First-principles data

rev-vdW-DF2 gives the CH2C adsorbate on Ru(0001) (remark: this method missed its lab check) an E_f (vs. CH4(g), H2(g)) of 1.32 eV.

RPBE//rev-vdW-DF2 gives NH2NH adsorbed on Mo(110) with an O precoverage of 8.0 nm⁻² (surface cell area 1.12 nm²) (remark: the same calculation in rev-vdW-DF2 missed its lab check on clean surfaces) an E_f (vs. NH3(g), H2(g)) of 0.94 eV and an adsorption energy difference from the bare surface (positive if weaker) of 0.38 eV.